Calculated properties

- monoclinic zirconia, (010)-oriented surface, 10.4 Å slab: PBE0@PBE electron affinity (EA) 0.94 eV [observed: ZrO2 (phase not stated): electron affinity 2.07 eV]
- orthorhombic TaWO4 (Cmmm), (010)-oriented surface, 7.1 Å slab: PBE surface energy per unit area 1.13 J m-2
- monoclinic Ga2Al3Sb5 (Cm), (11-20)-oriented surface, 4.3 Å slab: PBEsol surface energy per unit area 0.51 J m-2
- monoclinic CdZn4Se5 (Cm), neutral Cd-on-Zn antisite (CdZn) (site 2 of 4), 30-atom supercell, elemental reference states: PET-OMat-S (machine-learned potential) defect formation energy 0.23 eV
- rock-salt lead telluride, neutral H interstitial defect (H_i), supercell of 32 atoms: RPBE calculated maximum gap around the Fermi energy 0.532 eV, calculated electronic gap between occupied and empty levels 0.000 eV [observed: undoped PbTe (Fm-3m): band gap 0.32 eV (direct)]
- hexagonal hafnium nitride (P6_3/mmc), (10-10)-oriented surface, 10.9 Å slab: PBE D(E) averaged from about 0.2 eV below to about 0.2 eV above E_F 0.387 states/eV per atom
- Ba3MgNb2O9 (P-3m1), neutral O vacancy (next to 1 Mg and 1 Nb), 30-atom cell: LDA (remark: doubtful) total spin magnetic moment of the cell 0.429 μ_B, maximum local spin moment 0.151 μ_B
- Ga2TeSe (P3m1), sheet, 2 layers: PBE+D3(BJ) E_vac − E_VBM 4.95 eV